Calculated properties

Q: What does r2SCAN with HSE06 band edges give for Mg₂La/3C-SiC (001) (remark: this method failed its lab check)?
A: The electron barrier height is 0.36 eV and the hole barrier height is 1.86 eV.

Task: estimate the r2SCAN+rVV10 result for P6422 TaSi2(10-10) on I-42m Zr3GeO8(101).
Answer: shortest distance across the interface 1.76 Å and interface dipole Δ 0.95 eV

Q: What does r2SCAN with HSE06 band edges give for crystalline NbRe on amorphous ZrO2 (remark: a learned potential made the glass; doubtful)?
A: The hole barrier height is 3.923 eV.

Task: estimate the HSE06 with r2SCAN's spin-orbit shift result for a vertical SnS₂/GeI₂ heterostructure of monolayers.
Answer: theoretical bandgap of the bottom layer 2.665 eV and theoretical bandgap of the top layer 2.457 eV

Q: What does HSE06 + spin-orbit coupling give for InAs/In0.125Ga0.875Sb on InAs(001)?
A: The CBO (second layer relative to the first layer) is 0.823 eV, the VBO (first layer relative to the second layer) is -0.655 eV, the theoretical bandgap of the first layer is 0.300 eV and the theoretical bandgap of the second layer is 0.468 eV.

Task: estimate the r2SCAN meta-GGA result for TiN on H-terminated diamond(001).
Answer: interface energy per unit area 2.73 J m-2

Q: What does r2SCAN+rVV10 give for Cr (110) bonded to Ta-terminated TaN (0001) (tungsten carbide structure)?
A: The work of separation W_sep is 5.14 J m-2, the adhesion work (no more than twice the surface energy of the metal) is 5.14 J m-2, the θc is 50 deg and the interfacial separation is 2.41 Å.

Q: What does a dielectric-dependent hybrid + spin-orbit coupling give for the Ba₀.₅Ca₀.₅TiO₃/KTaO₃ heterojunction (substrate: SrTiO₃(001)) (remark: this method failed a lab check: barrier for electrons)?
A: The CBO (second layer relative to the first layer) is 0.028 eV.

Task: estimate the r2SCAN+rVV10 with HSE06 band edges result for Ag₂ZnSiS₄ (010) on top of AlP (111)A.
Answer: VBO (film relative to the substrate) -0.44 eV and CBO (film relative to the substrate) 0.28 eV

Task: estimate the a dielectric-dependent hybrid + spin-orbit coupling result for the Ba₀.₅Sr₀.₅Sn₀.₂₅Ti₀.₇₅O₃/PbTiO₃ heterojunction (substrate: PbTiO₃(001)) (remark: this method failed a lab check: barrier for electrons).
Answer: CBO (second layer relative to the first layer) -0.086 eV

Task: estimate the r2SCAN+rVV10 with HSE06 band edges result for F-43m GaSb(111)A on P63/mmc WSe2(0001).
Answer: VBO (film relative to the substrate) 1.06 eV and CBO (film relative to the substrate) 0.26 eV

Q: What does r2SCAN with HSE06 band edges give for Y₃Si₅/4H-SiC (0001̄) (remark: this method failed its lab check)?
A: The electron barrier height is 2.16 eV and the hole barrier height is 0.98 eV.

Task: estimate the r2SCAN+rVV10 result for a Zr₅Te₄ (110)/CaI₂ (0001) junction (remark: this method failed a lab check: work of separation).
Answer: work of separation W_sep 0.22 J m-2

Q: What does r2SCAN+rVV10 with HSE06 band edges give for Sr₃P₄ (110) on top of CdSnP₂ (100)?
A: The VBO (film relative to the substrate) is 0.37 eV and the CBO (film relative to the substrate) is 0.67 eV.

Task: estimate the r2SCAN with HSE06 band edges result for TiCu/Ge (001) (remark: this method failed its lab check).
Answer: electron barrier height 0.47 eV and hole barrier height 0.18 eV

Q: What does r2SCAN with HSE06 band edges give for Mg/β-Ga₂O₃ (001) (remark: this method failed its lab check)?
A: The electron barrier height is -0.05 eV and the hole barrier height is 4.23 eV.

Q: What does r2SCAN+rVV10 give for P21/m ZrSe3(001) on P-3m1 MgBr2(0001)?
A: The work of separation W_sep is 0.21 J m-2, the shortest distance across the interface is 3.68 Å and the interface dipole Δ is 0.03 eV.

Task: estimate the r2SCAN+rVV10 result for a Nb₃Te₄ (101̄0)/VIr₃ (110) junction.
Answer: work of separation W_sep 3.01 J m-2, shortest distance across the interface 2.66 Å and contact potential difference Φ(film) − Φ(substrate) -0.93 eV

Task: estimate the r2SCAN+rVV10 result for an AuZn (110)/GdTaO₄ (010) junction.
Answer: shortest distance across the interface 2.06 Å and interface dipole Δ 0.87 eV

Task: estimate the r2SCAN with HSE06 band edges result for Ta₂Ni/InGaAs₂ (001) (remark: this method failed its lab check).
Answer: electron barrier height 0.17 eV and hole barrier height 0.35 eV

Task: estimate the r2SCAN meta-GGA result for PdGe/AlGaN₂ (101̄0).
Answer: interface energy per unit area 1.90 J m-2

Q: What does r2SCAN+rVV10 give for a Mo₃Te₄ (101̄1)/BAs (110) junction (remark: this method failed a lab check: work of separation)?
A: The work of separation W_sep is 0.65 J m-2.

Q: What does r2SCAN with hybrid band edges give for amorphous La0.6Tm0.4O1.5 on 4H-SiC (remark: a learned potential made the glass; this method failed a lab check: barrier for electrons; 4f levels left out)?
A: The electron injection barrier is 0.132 eV.

Q: What does r2SCAN with hybrid band edges give for amorphous Tb2O3 on 4H-SiC (remark: a learned potential made the glass; this method failed a lab check: barrier for electrons; 4f levels left out)?
A: The electron injection barrier is -0.404 eV.